crystal; symmetry; system; theory; remark; result; expt.
orthorhombic Hf₆MnRu₅; Immm, #71; -; r²SCAN; -; "mass density 13.55 g/cm3; energy relative to competing phases 19 meV per atom; cohesive energy 6.80 eV/atom; N(EF) 0.20 per eV per atom"; -
trigonal Pt₄AgAu; P3m1, #156; (0001) slab; RPBE; -; "energy of carbon adsorption with the revised Perdew–Burke–Ernzerhof (RPBE) functional 4.84 eV; RPBE adsorption energy of CH₃ 1.30 eV; RPBE-calculated ΔE_ads(C) − ΔE_ads(CH₃) 3.53 eV"; -
triclinic Mo₇Si₁₅BPO₄₈; P1, #1; -; r2SCAN+U; the magnetic order is undecided; magnetic moment per atom 0.00 μ_B/atom; -
tetragonal Ti₂Ni₄Pd₅Al; P4/mmm, #123; -; r²SCAN; -; cell volume per atom 13.2 A^3/atom; -
rhombohedral SrThO₃; R3c, #161; -; r²SCAN; -; "mass density 7.04 g/cm3; energy relative to competing phases 83 meV per atom; cohesive energy 6.88 eV/atom"; SrThO3 (perovskite): density = 7.068 g/cm³ (from unit-cell volume)
trigonal GaAlSeS₂; P3̄m1, #164; -; r2SCAN+rVV10; -; cell volume per atom 21.1 A^3/atom; -
triclinic Ni₁₁Fe₂O₁₄; P1̄, #2; ion: Ni, by: vacancy, directions: 1; a learned potential (on structures that it relaxed and DFT didn't); -; ML-potential V_Ni hopping barrier E_mig for the easiest percolating pathway 1.02 eV; -
monoclinic Na₃Ga(HPO₄)(PO₄)(OH); C2/m, #12; -; r²SCAN; -; computed band gap 4.92 eV; -
rhombohedral Ca₂Ta₅C₆; R3̄m, #166; -; r²SCAN; -; "mass density 10.18 g/cm3; cohesive energy 7.39 eV/atom; N(EF) 0.305 per eV per atom"; -
trigonal CoMnTe₂; P3̄m1, #164; -; r²SCAN; -; cell volume per atom 21.4 A^3/atom; -
Föppl-structure Li₂O₂; -; (0001) slab; r²SCAN; -; γ_surf 0.97 J m-2; -
tetragonal SrAl₄₇Si₁₆; I4/mmm, #139; -; r²SCAN; -; "mass density 2.97 g/cm3; energy relative to competing phases 198 meV per atom; cohesive energy 3.66 eV/atom; N(EF) 0.37 per eV per atom"; -
tetragonal Ru₃Zn₂Al₂; I4/mmm, #139; -; r²SCAN; -; cell volume per atom 13.4 A^3/atom; -
tetragonal Cs₂AgUBr₆; I4/m, #87; -; r2SCAN+rVV10; the magnetic order is undecided; magnetic moment per atom 0.30 μ_B/atom; -
rhombohedral Bi₆IrO₁₂; R3̄, #148; (112̄0) slab; r²SCAN; -; ionisation energy 4.60 eV; -
hexagonal Zr₅Pb₂B₈; P6̄m2, #187; -; r²SCAN; -; magnetic moment per atom 0.00 μ_B/atom; -
monoclinic Cs₆Br₇; P2/m, #10; -; r2SCAN+rVV10; -; "Wulff-averaged surface energy 0.23 J m-2; Wulff area fraction of the main facet family 20 %; flatness of the crystal's equilibrium form 1.07; crystal elongation from the Wulff construction 1.05; equilibrium crystal shape (ECS) sphericity Ψ 0.92; nanoparticle formation energy (size 5 nm) -1.823 eV/atom"; -
orthorhombic CaZr₂O₅; Cmcm, #63; -; HSE; -; cell volume per atom 14.7 A^3/atom; -
orthorhombic HfZrO₄; Pmma, #51; -; r²SCAN; -; "shear modulus μ 43 GPa; tensile modulus 121 GPa"; -
tetragonal RbSr₂I₅; I4/mcm, #140; -; GGA-PBEsol; -; E_f -1.66 eV/atom; -
orthorhombic WMoO₆; Pmn2₁, #31; -; r2SCAN+U+rVV10; -; "mass density 6.36 g/cm3; energy relative to competing phases 52 meV per atom"; -
monoclinic CuZn₃B₆O₁₃; Cm, #8; -; r2SCAN+U; -; computed direct band gap 1.58 eV; -
SrCaNi; Cmcm; -; BEEF-vdW; -; computed band gap 0.00 eV; -
monoclinic AlV₂Se₄; P2₁/m, #11; -; r2SCAN+rVV10; -; "shear modulus μ 24 GPa; tensile modulus 62 GPa"; -